Calculated properties

Calculations on CdSn2S3 in I4/mmm (atomic ordering with I4/mmm symmetry) with rev-vdW-DF2 yield a N(E) within ~0.4 eV of EF of 0.088 states/eV per atom.
With PBEsol, we obtain for CuGaTi2O6 in R3 ((10-10)-plane biaxial strain: -3.6%) a V/N of 9.7 Å³ per atom.
Calculations on PbBiPO6 in P312 (with the lattice vectors of BaBiPO6) with CAM-B3LYP yield a theoretical smallest direct gap of 5.827 eV.
With r2SCAN, we obtain for HgMg2Zn2SeTe4 in Cm ((010)-plane biaxial strain: -1%) a CBM effective mass of 0.12 m0.